{"formula": "La2Pt4P3", "sg": "I-4m2", "xc": "DFT (r2SCAN)", "theoretical band gap with spin-orbit coupling [eV]": 0.00}
{"formula": "triclinic C14H15AlBCl4NO2", "sg": "P-1", "xc": "r2SCAN+rVV10", "energy above hull [meV/atom]": 172, "cohesive energy [eV/atom]": 4.88, "density [g/cm³]": 1.57}